At the non-SCC DFTB (tight binding) level, keatite (silicon(IV) oxide) in P4_32_12 (-0.75% uniaxial strain along [001]) shows an energy relative to the unstrained cell of 0.024 meV/atom and a uniaxial stress, positive in tension of -0.033 GPa.
According to PBEsol, GaP (gallium monophosphide) in R-3m (+3% shear strain between [11-20] and [1-100]) has an energy relative to the unstrained cell of 3.075 meV/atom and a shear stress of 1.625 GPa.
According to LDA, HfSSe in P63mc (-0.75% uniaxial strain along [1-100]) has an energy relative to the unstrained cell of 0.595 meV/atom and a uniaxial stress, positive in tension of -0.989 GPa.
At the EAM (force field) level, Cu3Co5 in R-3m (+0.75% biaxial strain in the (0001) plane) shows an energy relative to the unstrained cell of 1.254 meV/atom and a mean in-plane stress, positive in tension of 2.302 GPa.
At the MACE-MPA-0 (machine-learned potential) level, Sn2PbMgSe4 in P2/m (+3.6% shear strain between [100] and [010]) shows an energy relative to the unstrained cell of 2.238 meV/atom and a shear stress of 0.740 GPa.
According to MACE-MPA-0 (machine-learned potential), AlMo3Nb3Ta in R3 (+0.75% biaxial strain in the (11-20) plane) has an energy relative to the unstrained cell of 1.416 meV/atom and a mean in-plane stress, positive in tension of 1.754 GPa.
According to PET-OMAD-S (machine-learned potential), GaAl5P5As in Pmm2 (+4.5% shear strain between [001] and [010]) has an energy relative to the unstrained cell of 7.040 meV/atom and a shear stress of 2.428 GPa.
At the OFR2 level, PtAgKF6 in P312 (-1% biaxial strain in the (0001) plane) shows an energy relative to the unstrained cell of 0.659 meV/atom and a mean in-plane stress, positive in tension of -0.545 GPa.
According to MACE-MPA-0+D3(BJ) (machine-learned potential), ReRb3O4 in Imm2 (-1.2% uniaxial strain along [001]) (remark: doubtful: it relaxed to a cell whose proportions differ from the given one's by over 8%) has an energy relative to the unstrained cell of 0.342 meV/atom and a uniaxial stress, positive in tension of -0.422 GPa.
According to MACE-MPA-0 (machine-learned potential), cubic tantalum(IV) carbide (+1.6% uniaxial strain along [110]) has an energy relative to the unstrained cell of 4.396 meV/atom and a uniaxial stress, positive in tension of 7.848 GPa.
According to PET-OMat-S (machine-learned potential), SnInCu6 in P-6m2 (-1.5% biaxial strain in the (0001) plane) has an energy relative to the unstrained cell of 3.474 meV/atom and a mean in-plane stress, positive in tension of -2.590 GPa.
According to PET-OMat-S (machine-learned potential), ScVTa2O8 in P2 (+3% biaxial strain in the (001) plane, other dimensions held) has an energy relative to the unstrained cell of 25.42 meV/atom and a mean in-plane stress, positive in tension of 10.89 GPa.
According to rev-vdW-DF2, SnGeSSe3 in P2_1/m (+1.5% biaxial strain in the (100) plane) has an energy relative to the unstrained cell of 3.939 meV/atom and a mean in-plane stress, positive in tension of 1.749 GPa.
According to PBEsol, Ga2Hg2Sr in P4/nmm (+1% biaxial strain in the (110) plane) has an energy relative to the unstrained cell of 1.369 meV/atom and a mean in-plane stress, positive in tension of 0.999 GPa.
According to r2SCAN, Ru3Co3Ni in I4mm (-3% biaxial strain in the (001) plane) (remark: doubtful) has an energy relative to the unstrained cell of 16.61 meV/atom and a mean in-plane stress, positive in tension of -8.364 GPa.
According to TM, Ti2YN3 in I4/mmm (+2% biaxial strain in the (001) plane) has an energy relative to the unstrained cell of 12.74 meV/atom and a mean in-plane stress, positive in tension of 9.133 GPa.
At the PBEsol level, Pt7Fe2 in P-31m (+1.5% uniaxial strain along [0001], other dimensions held) shows an energy relative to the unstrained cell of 3.992 meV/atom and a uniaxial stress, positive in tension of 5.744 GPa.
According to vdW-DF2, ZnHg3S2Te2 in P3m1 (+2.4% biaxial strain in the (0001) plane, other dimensions held) has an energy relative to the unstrained cell of 10.06 meV/atom and a mean in-plane stress, positive in tension of 1.924 GPa.
According to SevenNet-l3i5 (machine-learned potential), AuLi2Sb in F-43m (-0.75% uniaxial strain along [110]) has an energy relative to the unstrained cell of 0.042 meV/atom and a uniaxial stress, positive in tension of -0.109 GPa.
According to PBEsol, tetragonal CsAuBr3 perovskite in I4/mmm (-0.8% biaxial strain in the (001) plane) has an energy relative to the unstrained cell of 0.798 meV/atom and a mean in-plane stress, positive in tension of -0.443 GPa.
At the rev-vdW-DF2 level, In3GaTeSe2S in P2/m (+2.25% shear strain between [100] and [010]) shows an energy relative to the unstrained cell of 0.988 meV/atom and a shear stress of 0.482 GPa.
According to PET-OMAD-S (machine-learned potential), Ge3Si2C in P3m1 (+1% biaxial strain in the (10-10) plane) has an energy relative to the unstrained cell of 2.159 meV/atom and a mean in-plane stress, positive in tension of 1.913 GPa.
According to r2SCAN, B20 cobalt monogermanide (+0.75% biaxial strain in the (111) plane) has an energy relative to the unstrained cell of 1.286 meV/atom and a mean in-plane stress, positive in tension of 2.421 GPa.
At the r2SCAN+D3(BJ) level, SnS2 (stannic sulfide) in R-3m (+1% biaxial strain in the (10-10) plane) shows an energy relative to the unstrained cell of 1.069 meV/atom and a mean in-plane stress, positive in tension of 0.807 GPa.
According to r2SCAN, Sr2GeO4 (strontium orthogermanate) in Fddd (+1.6% uniaxial strain along [100]) has an energy relative to the unstrained cell of 1.403 meV/atom and a uniaxial stress, positive in tension of 1.896 GPa.
At the EAM (force field) level, CuAlPt2W2 in P2_1/m (-1% biaxial strain in the (001) plane) shows an energy relative to the unstrained cell of 0.880 meV/atom and a mean in-plane stress, positive in tension of -0.964 GPa.
According to MACE-MPA-0 (machine-learned potential), Ni3Pt2CoSi6 in P4mm (+0.5% uniaxial strain along [110]) has an energy relative to the unstrained cell of 0.221 meV/atom and a uniaxial stress, positive in tension of 1.124 GPa.
According to PBEsol, BaSbAs in P21/m (-0.5% uniaxial strain along [001]) has an energy relative to the unstrained cell of 0.111 meV/atom and a uniaxial stress, positive in tension of -0.218 GPa.
According to MEAM (force field), Mn2Ni3 in R-3m (-1.2% biaxial strain in the (10-10) plane) has an energy relative to the unstrained cell of 2.808 meV/atom and a mean in-plane stress, positive in tension of -3.328 GPa.
At the MACE-MPA-0 (machine-learned potential) level, NbGeC2 in P3m1 (-2% biaxial strain in the (0001) plane) shows an energy relative to the unstrained cell of 10.29 meV/atom and a mean in-plane stress, positive in tension of -6.463 GPa.
At the PET-OMat-S (machine-learned potential) level, V2FeCo3 in C2 (+1.5% biaxial strain in the (001) plane) shows an energy relative to the unstrained cell of 5.648 meV/atom and a mean in-plane stress, positive in tension of 5.113 GPa.
According to PBEsol, MgCd3S2Se2 in R3m (+1% biaxial strain in the (0001) plane) has an energy relative to the unstrained cell of 1.354 meV/atom and a mean in-plane stress, positive in tension of 1.209 GPa.